Simulation summary

* HgCd2O3 in R-3m, O vacancy, site 3b at 0 0 0.5: hybrid DFT (HSE06) (remark: further charges may be stable) transition level ε(+/2+) measured from the VBM 1.24 eV, transition level ε(+/2+) measured down from the CBM 0.07 eV, transition level ε(0/+) measured from the VBM 1.30 eV, transition level ε(0/+) measured down from the CBM 0.02 eV
* alpha-Bi₂O₂(SeO₃), missing O atom, 4a (0, 0, 0.25): hybrid DFT (HSE06) (remark: further charges may be stable) transition level ε(0/2+) measured from the VBM 2.73 eV, transition level ε(0/2+) measured down from the CBM 1.33 eV
* CaMoF6 in R-3, (0001) surface, ending in Ca over 3 F, from the bulk band edges: hybrid DFT (HSE06) ionization potential 7.64 eV
* La2SiO5 in P21/c, (10-1) surface, ending in O over 2 O, from the bulk band edges: DFT (r2SCAN) ionization potential 6.22 eV
* orthorhombic copper cadmium germanium sulfide, N-for-S substitution, 2a (0, 0.7, 0.35): r²SCAN with HSE06 band edges (remark: further charges may be stable) emission FWHM at 300 K for electron capture in charge state 0 0.22 eV
* rhombohedral Ca₂Zr₇O₁₆ in R-3, (01-12)-oriented surface, O termination above O and Zr: DFT (r2SCAN) surface energy σ 1.54 J m-2
* hexagonal BaFe₂Al₉ in P6/mmm, (0001)-oriented surface, a half layer of Al termination above BaFe₂Al₃: DFT (r2SCAN) scalar surface stress ½ Tr f (positive if tensile) 0.7 N/m
* monoclinic Ca₃YTi₄O₁₂ in Pm: DFT (r2SCAN) formation enthalpy -3.49 eV atom⁻¹
* Ba3V2O8 in R-3m, interstitial H, in the growth that favours it most: r²SCAN with HSE06 band edges (remark: further charges may be stable) formation energy E_f of the defect with charge +1 for a Fermi level at the top of the valence band -2.22 eV, formation energy E_f of the defect with charge 0 for a Fermi level at the top of the valence band 1.87 eV, formation energy E_f of the defect with charge -1 for a Fermi level at the top of the valence band 6.35 eV
* CaMg5As4 in P-3m1, (10-12) surface, ending in Mg over Mg and As, from the bulk band edges: hybrid DFT (HSE06) ionization potential 3.95 eV
* LiGaW2O8 in P2/c, Tb on Li's site: r²SCAN with HSE06 band edges no-phonon line energy for hole trapping by the defect in charge state +1 3.59 eV, reorganization energy for hole capture by the q = +1 defect 0.86 eV, mean phonon energy Eph for capture of a hole by the +1 charge state 81 meV, S (Huang–Rhys, lower bound) for h⁺ capture at q = +1 10.5, classical barrier ΔEb for non-radiative hole capture in the +1 charge state 2.18 eV, vertical emission energy for radiative hole capture by the +1 state 2.73 eV
* ScₓTi₁₋ₓN (x = 0.5) in Fm-3m, random alloy: DFT (r2SCAN) (remark: Its Ti was calculated without spin, though such an ion may have a moment. In our three tests the state with spin was the lower, so these values may be a wrong state's) energy of mixing 9.9 meV per atom, interaction parameter Ω 0.079 eV per shared site, theoretical density 4.86 g/cm^3, (V − V_Vegard)/V_Vegard -0.7 %
* triclinic trivanadium pentoxide (V₃O₅) in P-1, neutral missing O atom, Wyckoff 2i, x = 0.27, y = 0.83, z = 0.55, oxygen-rich growth: r²SCAN+U change in net magnetic moment 2 μB
* KAu(IO3)4 in C2, Cl on O's site, site 4c at 0.12 0.82 0.4: r²SCAN with HSE06 band edges no-phonon line energy for hole trapping by the defect in charge state 0 2.62 eV, reorganization energy for hole capture by the q = 0 defect 1.49 eV, mean phonon energy Eph for capture of a hole by the 0 charge state 32 meV, S (Huang–Rhys, lower bound) for h⁺ capture at q = 0 46.8, classical barrier ΔEb for non-radiative hole capture in the 0 charge state 0.22 eV, vertical emission energy for radiative hole capture by the 0 state 1.14 eV
* tetragonal silicon(IV) sulfide in I-42d, N-for-S substitution: r²SCAN with HSE06 band edges transition level ε(-/0) measured from the VBM 1.06 eV, transition level ε(-/0) measured down from the CBM 3.14 eV
* orthorhombic zirconium digermanide (ZrGe₂) in Cmcm, dilute As solute: DFT (r2SCAN) (remark: it replaces Ge; with a chemical potential of -0.13 eV for the replaced atom) dissolution energy from the elemental solute -0.19 eV
* tetragonal AgHg₂GaS₄ in I-42m, (110)-oriented surface, a half layer of Hg termination above S, from the bulk band edges: hybrid DFT (HSE06) CBM depth below vacuum 5.27 eV
* hexagonal WMoSe₄ in P-6m2, missing Mo atom, defect formation energy minimized over growth conditions: r²SCAN+rVV10 with HSE06 band edges defect formation energy with EF halfway between the VBM and CBM 3.29 eV
* monoclinic MgZnBi in C2/m: r²SCAN+rVV10 formation enthalpy -0.04 eV atom⁻¹
* trigonal Mg₂VI₆ in P-31m: r²SCAN+U+rVV10 energy of exfoliation 12.3 meV/Å^2, exfoliation energy 61 meV per atom, ionization potential of the 2D sheet 6.06 eV
* tetragonal SrMnNiP₂ in I-4m2, (101)-oriented surface, P termination above Mn: DFT (r2SCAN) work function φ 4.14 eV
* orthorhombic MnFe₄Si₃ in Amm2, (011)-oriented surface, 2 Si termination above 2 Fe and 2 Fe: DFT (r2SCAN) work function φ 4.93 eV
* monoclinic K₄B₁₀O₁₅(OH)₄ in C2/c, (110)-oriented surface, a half layer of O termination above H, O (out of B₂O₅), B (out of KB₂OH), O (out of 3 O), a half layer of B, 2 O (out of 3 O), KBOH (out of KB₂OH), B₂O₄ (out of B₂O₅), BH, B, a half layer of O and K₂BO₃: DFT (r2SCAN) computed surface bandgap Eg 4.37 eV
* tetragonal magnesium bismuthate (Bi₂MgO₆) in P4₂/mnm, Mg self-interstitial: hybrid DFT (HSE06) (remark: further charges may be stable) transition level ε(+/2+) measured from the VBM 0.99 eV, transition level ε(+/2+) measured down from the CBM 0.05 eV, transition level ε(0/+) measured from the VBM 1.02 eV, transition level ε(0/+) measured down from the CBM 0.01 eV